formula	space group	method	calculated VBM–CBM gap [eV]
La5Ta2O12	C2/m	DFT-HSE06	1.67